pristine W(110), tetraisopropoxohafnium adsorbed on a full inhibitor layer of aniline (bound by aniline → C6H6N* + ½ H2; 2.0 per nm²), 1.48 nm² cell, gas at 10 Pa by transition-state theory on optB88-vdW//r2SCAN+rVV10 (remark: not checked against measurements; with estimated vibrations) -> log10 θ_mol,eq (fractional, non-reactive) at 250 °C 0.0
amorphous HfO2 with 6.7 OH per nm², HfI4 adsorbed on a full inhibitor layer of (dimethylamino)trimethylsilane (bound by SiMe3(NMe2) + H* → SiC3H9* + C2H7N; 2.5 per nm²), 1.19 nm² cell, gas at 10 Pa by transition-state theory on optB88-vdW//r2SCAN+rVV10 (remark: not checked against measurements; one patch of a glass that a learned potential made; with estimated vibrations) -> log10 θ_mol,eq (fractional, non-reactive) at 250 °C -6.0
amorphous Si3N4 film surface with NH2 and NH site densities of 4.3 and 4.3 nm⁻², respectively, BCl3 adsorbed, 1.16 nm² cell, gas at 10 Pa by transition-state theory on r2SCAN+rVV10 (remark: not checked against measurements; includes a surface proton's move; one patch of a glass that a learned potential made; the slab has a lower form) -> log10 θ_mol,eq (fractional, non-reactive) at 250 °C 0.0
pristine Ru(0001), HfI4 adsorbed on a full inhibitor layer of butylphosphonic acid (bound by BuPO3H2 → PC4H10O3* + ½ H2; 5.7 per nm²), less one molecule per cell,, 1.57 nm² cell, gas at 10 Pa by transition-state theory on optB88-vdW//r2SCAN+rVV10 (remark: not checked against measurements; the reference layer relaxed to a lower form; with estimated vibrations) -> log10 θ_mol,eq (fractional, non-reactive) at 250 °C -8.5
amorphous Al2O3 with 7.2 OH per nm², MoOCl4 adsorbed on a full inhibitor layer of aniline (bound by aniline + OH* → C6H6N* + H2O; 4.5 per nm²), 1.11 nm² cell, gas at 10 Pa by transition-state theory on HSE06-D3(BJ)//r2SCAN+rVV10 (remark: not checked against measurements; its electronic state is in doubt; one patch of a glass that a learned potential made; the adsorbed precursor is ionized, so this holds only at about one per cell; the slab has a lower form; with estimated vibrations) -> log10 θ_mol,eq (fractional, non-reactive) at 400 °C -7.7
methylated amorphous SiO2 with 2.8 Si-CH3/nm² and 1.4 OH/nm² (model of SiOCH), hydridodimethylaluminium adsorbed, 1.45 nm² cell, gas at 10 Pa by transition-state theory on r2SCAN+rVV10 (remark: not checked against measurements; one patch of a glass that a learned potential made; the slab may have a lower form) -> log10 θ_mol,eq (fractional, non-reactive) at 250 °C -3.4
pristine Mo(110), Mo(C6H6)2 adsorbed on a full inhibitor layer of (dimethylamino)trimethylsilane (bound by SiMe3(NMe2) → SiC5H14N* + ½ H2; 2.0 per nm²), 1.54 nm² cell, gas at 10 Pa by transition-state theory on optB88-vdW//r2SCAN+rVV10 (remark: not checked against measurements; a structure isn't fully relaxed; with estimated vibrations) -> log10 θ_mol,eq (fractional, non-reactive) at 250 °C -6.0
pristine Cu(111), (cyclopentadienyl)tris(dimethylamido)hafnium adsorbed on a full inhibitor layer of diethyl sulfide (bound by Et2S → C4H9S* + ½ H2; 2.7 per nm²), 1.48 nm² cell, gas at 10 Pa by transition-state theory on rev-vdW-DF2//r2SCAN+rVV10 (remark: not checked against measurements; with estimated vibrations) -> log10 θ_mol,eq (fractional, non-reactive) at 250 °C -9.8
bare Co(0001), bis(cyclopentadienyl)cobalt adsorbed on a full inhibitor layer of (dimethylamino)trimethylsilane (bound by SiMe3(NMe2) → SiC5H14N* + ½ H2; 2.0 per nm²), 1.47 nm² cell, gas at 10 Pa by transition-state theory on rev-vdW-DF2//r2SCAN+rVV10 (remark: not checked against measurements; its electronic state is in doubt; with estimated vibrations) -> log10 θ_mol,eq (fractional, non-reactive) at 250 °C -7.1
amorphous Ta2O5 surface bearing 4.7 OH groups per nm², MoCl5 adsorbed, 1.27 nm² cell, gas at 10 Pa by transition-state theory on rev-vdW-DF2//r2SCAN+rVV10 (remark: not checked against measurements; includes a surface proton's move; one patch of a glass that a learned potential made; the slab has a lower form) -> log10 θ_mol,eq (fractional, non-reactive) at 250 °C 0.0
a-WO3 surface (4.1 OH nm⁻²) representing the native oxide of tungsten, tetrakis(dimethylamido)hafnium adsorbed, 1.46 nm² cell, gas at 10 Pa by transition-state theory on optB88-vdW//r2SCAN+rVV10 (remark: not checked against measurements; one patch of a glass that a learned potential made) -> log10 θ_mol,eq (fractional, non-reactive) at 250 °C -0.1
amorphous TiO2 with 4.1 OH per nm², bis(cyclopentadienyl)dihydridomolybdenum adsorbed, 1.46 nm² cell, gas at 10 Pa by transition-state theory on r2SCAN+rVV10 (remark: not checked against measurements; one patch of a glass that a learned potential made) -> log10 θ_mol,eq (fractional, non-reactive) at 250 °C -1.5